Computed values

Crystal, Symmetry, Theory, DD-r2SCANH minimum direct gap minus fundamental gap [eV]
Cu2GaAlSe4, "I-4, No. 82", DD-r2SCANH with spin-orbit coupling, 0.00